Calculated properties

Rb2GaAlSn4 in P21, temperature: 900, bands: hse06, carriers: holes, doping: 19 by strained cells' stresses (r²SCAN) => longitudinal modulus, as AMSET was given it 73 GPa
NaInSb2 in P21 by strained cells' stresses (r²SCAN+rVV10) => longitudinal modulus, as AMSET was given it 27 GPa